crystal	case	theory	remark	energy of the crystal that it was cut from relative to the bulk monoclinic (P21/c) phase [meV per cation]
freestanding HfO2 membrane with (111) faces and 2 cation layers, derived from the polar oIII polymorph (Pca2_1)	polar along c, each face carrying 4 × 2 F in place of 4 O per 45 Å²	PBEsol on r2SCAN+rVV10 geometries	not checked against measurements	60.0
vacuum-separated Hf0.5Zr0.5O2 (001) slab containing 8 cation planes and constructed from the tetragonal structure (space group P42/nmc)	3.6 x 3.6 x 5.2 Å reference cell for hkl, interleaved Hf and Zr planes, top and bottom surfaces each with 2 H2O adsorbed per 26 Å² cell	r2SCAN on r2SCAN+rVV10 geometries	not checked against measurements	113.7
a free-standing (001) film of 2 cation layers cut from polar orthorhombic (Pca21) ZrO2	polar axis c, with 2 H2O taken up on each face per 27 Å² cell	one-shot HSE06 on r2SCAN+rVV10 orbitals and geometries	not checked against measurements	62.4